## trigonal Co2AlPb2 (space group P-3m1), +2% biaxial strain in the (0001) plane
PBE results
density of states within about 0.2 eV of the Fermi level: 0.966 states/eV per atom
energy relative to the unstrained cell: 6.672 meV/atom
mean in-plane stress, positive in tension: 2.708 GPa

## BaTiO3 (space group Amm2), -3% biaxial strain in the (010) plane
MACE-MPA-0 (machine-learned potential) results
energy relative to the unstrained cell: 24.31 meV/atom
mean in-plane stress, positive in tension: -10.40 GPa